- VFeO3 (R3), on the lattice of CrFeO3: revPBE magnetic moment 0.00 μB per atom; vs measured: unstrained VFeO3 (phase not stated): saturation moment per atom 0.03 μB (4.2 K, at 11 kG, weak net moment, vibrating coil magnetometer)
- Cu2FeOF5 (P31, no. 144): PBE+U magnetic moment 0.33 μB per atom
- Sr2HfMnO6 (P4/mmm, no. 123): r2SCAN meta-GGA (remark: not the ground state) magnetic moment 0.31 μB per atom
- WVO4 (Cmmm, no. 65): DFT (PBEsol) magnetic moment 0.00 μB per atom
- HfCo3P2 (P6/mmm, no. 191): r2SCAN meta-GGA magnetic moment 0.26 μB per atom
- Bi2FeAlO6 (Pmm2, no. 25), (001) in-plane biaxial strain of +2%: r2SCAN+rVV10 (remark: not the ground state) magnetic moment 0.50 μB per atom
- VSnSe4 (P-3m1, no. 164), ε = +1.5% along [11-20], all other strain components zero: DFT-LDA magnetic moment 0.19 μB per atom
- Li2FeGe2O6 (Fdd2, no. 43): PBE+U magnetic moment 0.36 μB per atom